Computed values

Crystal; Space group; System; Theory; Remark; Result
Al7P4Sb3; R3; neutral Sb vacancy, 42-atom cell; PBEsol; doubtful: the moment doesn't fit the electron count, so bands are partly filled on this k-mesh; "net spin moment of the cell 0.750 μB; largest spin moment on one atom 0.089 μB"
AgIn5Te8; P-42m, No. 111; point defect As(Te) (next to 3 In), 1 in every 16 substituted; SCAN+rVV10; doubtful: the moment doesn't fit the electron count, so bands are partly filled on this k-mesh; "net spin moment of the cell 0.689 μB; largest spin moment on one atom 0.092 μB"
Ga4Al4P7As; R3m, No. 160; point defect Si(Al) (site 4 of 4), 1 in every 12 substituted; CAM-B3LYP; doubtful; "net spin moment of the cell 0.500 μB; largest spin moment on one atom 0.043 μB"
GaAl6As7; R3, No. 146; point defect v(Al)[0] (site 2 of 2), 56 atoms per supercell; r2SCAN+rVV10; -; "net spin moment of the cell 3 μB; largest spin moment on one atom 0.335 μB"
RbAgC2; P4/mmm, No. 123; point defect As(C), 1 in every 16 substituted; r²SCAN; -; "net spin moment of the cell 1 μB; largest spin moment on one atom 0.390 μB"
beta-cristobalite silicon(IV) oxide; I-42d, No. 122; point defect Nb(Si), 1 in every 16 substituted; r2SCAN+D3(BJ)-ATM; -; "net spin moment of the cell 1 μB; largest spin moment on one atom 0.534 μB"
zinc-blende beryllium monosulfide; -; point defect Bi(S), 1 in every 27 substituted; mBJ; -; "net spin moment of the cell 1 μB; largest spin moment on one atom 0.507 μB"
K4IrO4; C2/m; N substituting for O, 1 in 16; PBEsol; -; net spin moment of the cell 9 μB
CsCaI3; R-3c; neutral I vacancy, 30-atom cell; r²SCAN; -; "net spin moment of the cell 1 μB; largest spin moment on one atom 0.089 μB"
Fr2VBr6; Fm-3m, No. 225; point defect Ga(V), 1 in every 4 substituted; r²SCAN; -; "net spin moment of the cell 2.177 μB; largest spin moment on one atom 0.900 μB"
YVO4; I41/amd; Rh substituting for Y, 1 in 6; LDA; -; "net spin moment of the cell 4 μB; largest spin moment on one atom 2.608 μB"
Mg2Al2Se3Te2; P-3m1; neutral Al-on-Mg antisite, 36-atom cell; r2SCAN+D3(BJ); doubtful: the moment doesn't fit the electron count, so bands are partly filled on this k-mesh; "net spin moment of the cell 0.675 μB; largest spin moment on one atom 0.134 μB"
Fe2B2O5; P-1; Zn substituting for B (site 1 of 2), 1 in 8; HSE06; -; "net spin moment of the cell 33 μB; largest spin moment on one atom 3.958 μB"
spinel ZnGa2O4; Fd-3m; Co substituting for Zn, 1 in 4; vdW-DF-C09; -; "net spin moment of the cell 3 μB; largest spin moment on one atom 2.579 μB"
monoclinic Cu2SiS3; Cc; V substituting for Si, 1 in 6; r2SCAN+rVV10; -; "net spin moment of the cell 1 μB; largest spin moment on one atom 1.282 μB"
InGa3Al2N6; C2, No. 5; point defect Si(N) (site 1 of 3), 1 in every 18 substituted; AK13; -; "net spin moment of the cell 0.996 μB; largest spin moment on one atom 0.220 μB"